When a neutral Al-on-Fe antisite (13-fold site) in Al2Fe6B (P-62m, hexagonal) (27-atom cell) is calculated with r2SCAN+rVV10, the density of states within about 0.4 eV of the Fermi level is 0.462 states/eV per atom, the spin polarisation near the Fermi level is -53.35 %, the net spin moment of the cell is 39.61 μB and the largest spin moment on one atom is 2.627 μB.
We ran r²SCAN on Br substituting for S in Np4SO3 (Pm-3m) (1 in 4) (remark: doubtful) and found that its density of states within about 0.4 eV of the Fermi level is 1.222 states/eV per atom and its spin polarisation near the Fermi level is 55.23 %.
We ran LDA on In2Ni (Fddd, orthorhombic) and found that its density of states within about 0.4 eV of the Fermi level is 0.457 states/eV per atom.
When Hf-site Sc in Ti5HfC3 (C2/m, monoclinic) (1 in 4) is calculated with r²SCAN, the density of states within about 0.4 eV of the Fermi level is 0.626 states/eV per atom.
When C-site Cl (site 5 of 7) in Nb3TaTi3C7 (R3m, rhombohedral) (3.57% Cl) is calculated with r2SCAN+SOC (remark: doubtful: the average over energy may be far from the value at the Fermi level itself, and can even change the other way), the density of states within about 0.4 eV of the Fermi level is 0.277 states/eV per atom.
When OsMnV2 (P4/mmm, tetragonal) is calculated with MS-PBEl, the density of states within about 0.4 eV of the Fermi level is 0.837 states/eV per atom.
When In3Sc6CdMg2 (C2/m, monoclinic) is calculated with WC, the density of states within about 0.4 eV of the Fermi level is 0.913 states/eV per atom.
When CoZrSi (Pnma, orthorhombic) is calculated with HSEsol, the density of states within about 0.4 eV of the Fermi level is 0.448 states/eV per atom.
We ran PBEsol on neutral interstitial Bi in BiSnInAu3 (R3, rhombohedral) (24-atom cell) (remark: doubtful: the cells may differ in a second way, such as a distortion that only some of them made, so their differences needn't come from the stated change) and found that its density of states within about 0.4 eV of the Fermi level is 0.392 states/eV per atom.
We ran r²SCAN on neutral C at an interstitial site in Ti2HfSi2 (P4/mbm, tetragonal) (30-atom cell) and found that its density of states within about 0.4 eV of the Fermi level is 0.582 states/eV per atom.
We ran HISS on Nb-site Al in C15 Cr2Nb (1 in 8) and found that its density of states within about 0.4 eV of the Fermi level is 0.455 states/eV per atom.
When a neutral Zr-on-Cu antisite in Al2CuZr (P4/mmm, tetragonal) (32-atom cell) is calculated with HSE06, the density of states within about 0.4 eV of the Fermi level is 0.289 states/eV per atom.
When Rh3IrCa2 (R-3m, rhombohedral) is calculated with PBEsol, the density of states within about 0.4 eV of the Fermi level is 1.073 states/eV per atom.
We ran r2SCAN+rVV10 on neutral H at an interstitial site in Mo8Ti (I4/mmm, tetragonal) (27-atom cell) and found that its density of states within about 0.4 eV of the Fermi level is 0.518 states/eV per atom.
We ran HSE06 on a neutral missing Sr atom in ZnAu7Sr2 (P-4m2, tetragonal) (30-atom cell) and found that its density of states within about 0.4 eV of the Fermi level is 0.313 states/eV per atom.
We ran r2SCAN-L on Al4IrCo3 (Im-3m, cubic) and found that its density of states within about 0.4 eV of the Fermi level is 0.425 states/eV per atom.
When Ga2IrV3Zr2 (Imm2, orthorhombic) is calculated with r²SCAN (remark: doubtful), the density of states within about 0.4 eV of the Fermi level is 0.753 states/eV per atom, the spin polarisation near the Fermi level is 0.52 %, the largest spin moment on one atom is 2.394 μB and the energy of mixing from Zr5IrGa2 and V5IrGa2 in the I4/mmm structure is 74.67 meV/atom.
We ran HSE06 on S-site I in ZrHfCS (P6_3mc, hexagonal) (1 in 8) (remark: doubtful) and found that its density of states within about 0.4 eV of the Fermi level is 0.218 states/eV per atom.
We ran PBEsol+SOC on cubic niobium monocarbide and found that its density of states within about 0.4 eV of the Fermi level is 0.365 states/eV per atom.
When AuSb3Se3 (P21/m) is calculated with rev-vdW-DF2, the density of states within about 0.4 eV of the Fermi level is 0.361 states/eV per atom.
We ran HSE06 on Sc-site Y (12-fold site) in Sn2Sc6Si (P31m, trigonal) (1 in 18) and found that its density of states within about 0.4 eV of the Fermi level is 0.821 states/eV per atom.
When Te-site P (site 3 of 3) in MoZrSeTe3 (P3m1, trigonal) (1 in 12) is calculated with HSE06, the density of states within about 0.4 eV of the Fermi level is 0.228 states/eV per atom.
We ran r2SCAN-L on Al-site Sn in AlPdPt2 (Fmmm, orthorhombic) (1 in 8) and found that its density of states within about 0.4 eV of the Fermi level is 0.548 states/eV per atom.
We ran LDA on a neutral missing S atom in Y3AsS2 (Immm, orthorhombic) (30-atom cell) and found that its density of states within about 0.4 eV of the Fermi level is 0.393 states/eV per atom.
We ran MN15-L on Co5Zr (F-43m, cubic) and found that its density of states within about 0.4 eV of the Fermi level is 1.033 states/eV per atom, its spin polarisation near the Fermi level is -64.91 % and its largest spin moment on one atom is 2.103 μB.
When Ir-site Cd in Cu3Au-type Ir3Nb (1 in 24) is calculated with PBEsol, the density of states within about 0.4 eV of the Fermi level is 0.453 states/eV per atom.
We ran HSE06 on Ti substituting for Nb in TaNbW2 (P4/mmm) (1 in 8) and found that its density of states within about 0.4 eV of the Fermi level is 0.710 states/eV per atom.
When Co3Fe2 (I4/mmm, tetragonal) is calculated with HISS, the density of states within about 0.4 eV of the Fermi level is 0.178 states/eV per atom, the spin polarisation near the Fermi level is 7.40 % and the largest spin moment on one atom is 3.304 μB.
We ran PBEsol on Ni2CuCo3Mn2 (Fmmm, orthorhombic) and found that its density of states within about 0.4 eV of the Fermi level is 1.405 states/eV per atom, its spin polarisation near the Fermi level is 16.18 %, its largest spin moment on one atom is 2.589 μB and its energy of mixing from MnCo2Ni and MnCu2Ni in the P4/mmm structure is 30.34 meV/atom.
When Ir-site Se in rutile iridium oxide (6.25% Se) is calculated with HSE06, the density of states within about 0.4 eV of the Fermi level is 0.369 states/eV per atom.
We ran rev-vdW-DF2 on Ni3Mg2Si (R-3m, rhombohedral) and found that its density of states within about 0.4 eV of the Fermi level is 0.439 states/eV per atom.
When Ti6N5 (C2/m, monoclinic) is calculated with rev-vdW-DF2, the density of states within about 0.4 eV of the Fermi level is 0.421 states/eV per atom.